{"formula": "second intermediate in the aqueous cleavage of the Zr-N bond of ZrF3-NHZr(OH)3 (a cluster model of the oxidised surface of a nitride of Zr) by HF2⁻", "case": "3 further explicit waters, etchant at 1 mol/L, a path on which the metal first binds the new group; at this point: with the bond whole and a new group other than water on the metal", "xc": "B3LYP-D4/C-PCM", "Zr-N distance (bond to the leaving group) [Å]": 2.284}
{"formula": "gaseous Zr(NEtMe)", "case": "name: (ethylmethylamido)zirconium", "xc": "ωB97X-D3(BJ)", "remark": "a ground state's spin is unsure", "Zr-N distance [Å]": 1.975}